{"compound": "hydroxylated α-Al2O3(0001) surface with 15.3 bridging OH groups per nm²", "system": "band of the Al-O stretch of OH bonded to two Al and Hf (mixed with the motion of the slab's own bonds; Hf-O stretch of OH bonded to Hf; one mode per cell) at the reacting site after the step O-HfCl3* + H2O → O-HfCl2(OH)* + HCl (earlier: HfCl4 binds at O-H and loses Cl as HCl), 1.4 nm² per periodic cell", "method": "r2SCAN+rVV10", "remark": "the product may have lower forms; less sure, as it couples to atoms that were held", "weight of the assigned motion in the band [%]": 21}
{"compound": "(101) surface of α-cristobalite SiO2 with 4.9 Q³ silanols/nm²", "system": "band of the bend of CH bonded to two C and Hf (mixed with the C-C stretch of CH bonded to two C and Hf; the 3rd highest in wavenumber of 5 such; 2 modes per cell) at the reacting site after the step O-H* + Hf(MeCp)2Me(OMe) → O-Hf(MeCp)2(OMe)* + CH4, 1.6 nm² per periodic cell", "method": "r2SCAN+rVV10", "remark": "the product may have lower forms", "weight of the assigned motion in the band [%]": 47}
{"compound": "bare Si(001) slab with the (2×1) reconstruction", "system": "band of the Si-As stretch of AsH2 bonded to Si (mixed with the motion of the slab's own bonds; one mode per cell) at the reacting site after the step AsH3(g) → AsH2* + H* (at the two atoms of one dimer (bare Si and bare Ge)), 2.4 nm² per periodic cell", "method": "r2SCAN+rVV10", "remark": "the product may have lower forms; less sure, as it couples to atoms that were held", "weight of the assigned motion in the band [%]": 61}
{"compound": "NH2/NH-terminated β-Si3N4(0001) (6.0 NH2 nm⁻², 6.0 NH nm⁻²)", "system": "band of the bend of NH bonded to two Si (mixed with the antisymmetric Si-N stretch of NH bonded to two Si; one mode per cell) at the reacting site after the step N-H* + Hf(NMe2)4 → N-Hf(NMe2)3* + HNMe2, 1.5 nm² per periodic cell", "method": "r2SCAN+rVV10", "remark": "the product may have lower forms", "weight of the assigned motion in the band [%]": 74}
{"compound": "amorphous InGaZnO4 surface carrying 6.9 × 10¹⁴ OH/cm²", "system": "band of the bend of OH bonded to two Zn (mixed with the Ga-O stretch of OH bonded to Ga; the 3rd highest in wavenumber of 3 such; one mode per cell), 1.2 nm² per periodic cell", "method": "r2SCAN+rVV10", "remark": "one small patch, and a learned potential made the glass", "weight of the assigned motion in the band [%]": 52}
{"compound": "bare Ge(001) slab with the (2×1) reconstruction", "system": "band of the rock of SiH3 bonded to Si (2 modes per cell) at the reacting site after the step Si2H6(g) → Si2H5* + H* (at neighbouring atoms of two dimers in one row (bare Ge and bare Ge)), 2.6 nm² per periodic cell", "method": "r2SCAN+rVV10", "remark": "the product may have lower forms", "weight of the assigned motion in the band [%]": 59}
{"compound": "(-111) facet of monoclinic HfO2 hydroxylated to 2.3 terminal and 2.3 bridging OH sites per nm²", "system": "band of the skeletal bend at W bonded to five F and two O (mixed with the Hf-F stretch of F bonded to Hf and W; skeletal bend at Hf bonded to F and six O; the 2nd highest in wavenumber of 3 such; 3 modes per cell) at the reacting site after the step O-H* + WF6 → O-WF5* + HF, 1.3 nm² per periodic cell", "method": "r2SCAN+rVV10", "remark": "the product may have lower forms; less sure, as it couples to atoms that were held", "weight of the assigned motion in the band [%]": 35}
{"compound": "bare Ru(0001) surface", "system": "band of the skeletal bend at C bonded to two C and N (mixed with the skeletal bend at CH bonded to two C and Ru; the highest in wavenumber of 3 such; one mode per cell) at the reacting site after the step aniline → NHPh* + H* (aniline dissociates at a bond to H), 1.0 nm² per periodic cell", "method": "r2SCAN+rVV10", "remark": "the product may have lower forms", "weight of the assigned motion in the band [%]": 46}
{"compound": "hydroxylated MgO(111), with 13.1 bridging OH per nm²", "system": "band of the rock of CH3 bonded to Si (mixed with the antisymmetric Si-C stretch of CH3 bonded to Si; the 3rd highest in wavenumber of 3 such; 2 modes per cell) at the reacting site after the step O-H* + SiMe3(NMe2) → O-SiMe3* + HNMe2, 0.9 nm² per periodic cell", "method": "r2SCAN+rVV10", "remark": "the product may have lower forms", "weight of the assigned motion in the band [%]": 67}
{"compound": "fluorinated hexagonal La2O3(0001), with 15.0 F per nm²", "system": "band of the skeletal bend at La bonded to five F and three O (mixed with the antisymmetric La-O stretch of O bonded to three La; the higher in wavenumber of 2 such; one mode per cell), 1.2 nm² per periodic cell", "method": "r2SCAN+rVV10", "remark": "one of several forms of this termination", "weight of the assigned motion in the band [%]": 32}
{"compound": "AlN(10-10), with one NH2 on each top Al and one H on each top N", "system": "band of the twist of NH2 bonded to Al and Hf (mixed with the wag of NH2 bonded to Al and Hf; one mode per cell) at the reacting site after the step N-H* + Hf(NMe2)4 → N-Hf(NMe2)3* + HNMe2, 0.9 nm² cell", "method": "r2SCAN+rVV10", "remark": "noisy force constants; the product may have lower forms", "weight of the assigned motion in the band [%]": 52}
{"compound": "hydroxylated bixbyite In2O3(111), with 3.4 bridging OH per nm²", "system": "band of the rock of CH3 bonded to Si (mixed with the antisymmetric Si-C stretch of CH3 bonded to Si; the 2nd highest in wavenumber of 3 such; 2 modes per cell) at the reacting site after the step O-H* + SiMe3(NMe2) → O-SiMe3* + HNMe2, 1.8 nm² cell", "method": "r2SCAN+rVV10", "remark": "noisy force constants; the product may have lower forms", "weight of the assigned motion in the band [%]": 65}
{"compound": "GaN(0001), with OH on three in four of the top Ga atoms and H2O on the rest", "system": "band of the torsion of OH2 bonded to Ga (mixed with the bend of OH bonded to Ga; the highest in wavenumber of 3 such; one mode per cell), 1.0 nm² cell", "method": "r2SCAN+rVV10", "remark": "the slab has an unscreened polarization field", "weight of the assigned motion in the band [%]": 67}